DFT results

CaLa2Te4 [I-42d] by r²SCAN => volume 32.6 Å³ per atom